Computed values

Formula	Space group	System	Theory	Remark	Result
electron-attachment-induced fragmentation of vapor-phase GaH3 into GaH2⁻ and neutral H	-	-	PBE0-D3(BJ)//ωB97X-D3(BJ)	not checked against measurements	thermochemical onset at 0 K 2.16 eV
clean α-Al2O3(0001)	-	Cl atom (bonded to Si; one of 4 alike) of intact adsorbed Si2Cl6, coverage 0.73 per nm²	PBEsol ΔSCF on r2SCAN+rVV10 geometries	not checked against measurements; at best metastable, as a reacted form is lower	Cl 2p3/2 core-level shift (CLS) from the line of Cl bound to Si in gas-phase Si2Cl6 -0.26 eV
amorphous mixed oxide of indium, gallium and zinc in the atomic proportions 4:2:3	-	O atom (bonded to 3 In and 1 Zn at 1.95 to 2.28 Å), defect-free, quenched sample 3	HSE06 on r2SCAN geometries	such values missed their lab check; a learned potential made the glass	¹⁷O QCC (C_Q) -2.23 MHz
bare Ir(111)	-	O atom (bonded to 3 Ir of the surface; accepting an H bond from O) of reacted H2O2 (split into H2O (on Ir) and O (on Ir)), coverage 0.98 per nm²	PBEsol ΔSCF on r2SCAN+rVV10 geometries	other products may be lower	binding energy Eb of the oxygen 1s level with respect to the Fermi energy after calibration to one experimental line 530.69 eV
β-gallium oxide	-	substitutional Ag impurity at the Ga site, on the Ga site with 6 O neighbours at a mean 2.00 Å, net spin 0 μB at charge +2 and 1 μB at charge +1	DFT-HSE06	the host also self-traps holes; such barriers missed their lab check, and real ones can be far lower	classical activation energy for hole capture at charge +1, from the CC diagram 0.09 eV; Marcus barrier height for hole trapping at the defect with charge +1 0.09 eV
amorphous mixed oxide of indium, gallium and zinc in the atomic proportions 3:1:1	-	O atom (neighbours Ga at 1.94 Å (which has 4 O), In at 2.07 Å (4 O), In at 2.19 Å (6 O), In at 2.30 Å (6 O)), defect-free, quenched sample 2, 1 eV broadening, energy scale calibrated to ZnO's measured peak	r2SCAN with half a core hole	not checked against measurements; a learned potential made the glass	maximum cross-section σ_max of the 1st of 2 O K-edge absorption peaks 0.98 Mb; maximum cross-section σ_max of O K-edge absorption peak 2 of 2 1.04 Mb
the gas-phase dissociative electron attachment e⁻ + Cu(acac) → Cu⁻ + acac	-	acac: acetylacetonato	B2GP-PLYP-D3(BJ)//ωB97X-D3(BJ)	not checked against measurements	thermochemical onset at 0 K 2.46 eV
O vacancy in the near-interface region of SiO2 on polar-face 4H-SiC	-	5.2 Å into the amorphous SiO2 from interface 1, the Si face, (0001), of 4H-SiC against SiO2, total charge 0, reaction: Si-Si + H2 → Si-H + H-Si	HISS + transition-state theory with a kT/h prefactor	one path at one site in one model; not checked against measurements	log10 of the ZPE-corrected forward rate constant in s⁻¹ at 125 °C -14.0; log10 of the ZPE-corrected forward rate constant in s⁻¹ at 400 °C -2.8; log10(k_reverse [s⁻¹]) at 125 °C, incl. ZPE -32.6; log10(k_reverse [s⁻¹]) at 400 °C, incl. ZPE -13.8
gaseous SnH3(NH2)⁻	-	doublet, anion of: amidotrihydridotin	ωB97X-D3(BJ)	the ion is at best metastable	zero-point energy 1.121 eV; lowest harmonic vibrational frequency 76 1/cm; highest harmonic vibrational frequency 3527 1/cm
SiO2(101) (α-cristobalite, OSiMe3: 2.4 nm⁻², OH: 2.4 nm⁻²)	-	O atom (in a molecule with no bond to the surface; bonded to C; accepting an H bond from O) of intact adsorbed acetic acid, coverage 0.61 per nm²	PBEsol ΔSCF on r2SCAN+rVV10 geometries	not checked against measurements; one of several forms of this termination; at best metastable, as a reacted form is lower	O 1s core-level shift (CLS) from the line of O bound to C in gas-phase AcOH -1.11 eV
H-covered (0001) face of 4H-SiC	-	reaction AlCH3(g) + H* → AlH(CH3)* (insertion in a surface bond) at a surface Si atom, 0.98 nm² cell	transition-state theory on rev-vdW-DF2//r2SCAN+rVV10	not checked against measurements	lg(r/s⁻¹) per free surface site, gas → TS, 1 Torr, 1100 °C 1.4; lg(r/s⁻¹) per free surface site, gas → TS, 1 Torr, 1350 °C 1.6; lg(r/s⁻¹) per free surface site, gas → TS, 1 Torr, 1600 °C 1.9
interstitial N at the Σ3 (112)[1-10] symmetric tilt grain boundary in L12 Al3Sc	-	1.22 solute atoms per nm²	DFT-r2SCAN	-	d_min(N-Al) 1.95 Å; d_min(N-Sc) 2.16 Å; grain boundary expansion relative to the clean boundary, measured along the boundary normal -0.01 Å
polar orthorhombic (Pca21) HfO2 with Sr on 3.12% of the cation sites and compensating vacancies on 1.56% of the O sites	-	(111) film at 0% biaxial strain, one quasi-random Hf31SrO63 cell, uniform polarization reversal through the tetragonal structure	r2SCAN+rVV10	the tetragonal structure is distorted	volume per cation site (TS) 33.27 Å3; computed band gap Eg (at the transition state) 4.7 eV
Ir(CH2CHCH2)(CH2CHCH)* → Ir(CH2CHCH2)* + CH2CHCH* on Si-terminated IrSi(011) (b < a < c)	-	-	optB88-vdW//rev-vdW-DF2	the same calculation in rev-vdW-DF2 missed its lab check; the barrier may be too low, as DFT didn't follow the whole path	activation energy from the adsorbed reactant 0.34 eV
cubic niobium (Nb)	Im-3m, No. 229	isolated [110] nanowire with a diameter of 1.09 nm, made, 24 atoms per repeat	DFT-r2SCAN	magnetic here, unlike the bulk, perhaps spuriously; functionals differ widely on its moments	N(EF) 0.812 states/(eV atom)
non-crystalline InGaZnO4 formed by cooling at 3 kelvin per picosecond	-	H atom (neighbours Ga at 1.63 Å (which has 3 O), Zn at 1.97 Å (3 O); nearest O at 2.72 and 2.87 Å) at an O vacancy holding one H (charge +1; as H on metal; the missing O was bonded to 1 Ga and 3 Zn; nearest metals Ga at 1.8 Å, Zn at 1.9 Å, Zn at 2.9 Å, Zn at 3.1 Å and Ga at 3.3 Å)	HSE06 on r2SCAN geometries	such values missed their lab check, which had only other elements; a learned potential made the glass; includes a lasting rearrangement of the glass	C_Q(²H) 0.065 MHz; EFG asymmetry parameter η 0.20
gas-phase dissociation InMe3(py) → InMe2(py) + CH3	-	py: pyridine	PBE0-D3(BJ)//ωB97X-D3(BJ)	not checked against measurements	dissociation energy at 0 K 2.71 eV
the aqueous cleavage of the Si-N bond of Si(NHSiH3)3-NH2 (a cluster model of silicon nitride) by water (helped by H2PO4⁻)	-	3 further explicit waters, etchant at 1 mol/L, associative path	LC-ωPBE-D3(BJ)/SMD//B3LYP-D4	this method missed its lab check	ΔGRC relative to isolated reactants (T = 25 °C) 11.7 kJ mol⁻¹; activation free energy ΔG‡ from the isolated reactants to TS1 at 25 °C (H transfer with formation of the Si-O bond) 39.5 kJ mol⁻¹; G(adduct intermediate) − G(separated reactants) at 25 °C 3.3 kJ mol⁻¹; Gibbs free energy of the product complex relative to the separated reactants at 25 °C -54.2 kJ mol⁻¹
gas-phase protolysis Ir(MeCp)(chd) + HI → Ir(chd)I + MeCpH	-	MeCpH: 1-methylcyclopentadiene, chd: 1,3-cyclohexadiene	r2SCAN-D4//ωB97X-D3(BJ)	the same calculation in ωB97M-V missed its lab check on transition metals' reaction enthalpies	heat of reaction ΔH at 298 K 66.4 kJ mol⁻¹
germanium (Ge)	-	substitutional B impurity, charge -1, no free-carrier scattering, 1e20 defects/cm³	r2SCAN + T-matrix and Boltzmann transport	this method missed its lab check on dopants that give free carriers	κ_lat(200 K) 70.5 W/mK; κ_lat(400 K) 36.2 W/mK; κ_lat(600 K) 24.3 W/mK
adsorbed C6H6 on the Si termination of C49-TiSi2(021) (indexed with a < c < b)	-	-	rev-vdW-DF2	this method missed its lab check	adsorption energy, with more negative values meaning stronger binding -0.49 eV; formation energy w.r.t. CH4(g) + H2(g) 5.87 eV
vacant O site near the boundary between non-crystalline HfO2 and non-crystalline Al2O3	-	5.1 Å into the amorphous Al2O3 from interface 2, at a site bonded to 3 Al	TASK	one site in one model; shallow levels aren't counted; a lower structure may be missing	q(EF = E_VBM), a-HfO2 2 e; equilibrium defect charge in the n-type limit, EF = EC of amorphous HfO2 0.00 e
otherwise hydrogen-covered GaN(0001) surface	-	reaction CH3* + H* → CH4(g) (recombinative desorption) at two neighbouring top atoms (Al-CH3 and Ga-H), H on three top atoms in four, 1.05 nm² cell	transition-state theory on r2SCAN+rVV10	this method missed its lab check on barriers	log10 of k in 1/s for the activated step at a temperature of 700 °C 1.7; log10 of k in 1/s for the activated step at a temperature of 900 °C 3.6; log10 of k in 1/s for the activated step at a temperature of 1100 °C 5.0
CHCHO* → CCHO* + H* on Mo(321)	-	-	r2SCAN+rVV10//rev-vdW-DF2	the same calculation in rev-vdW-DF2 missed its lab check	activation energy from the adsorbed reactant 0.36 eV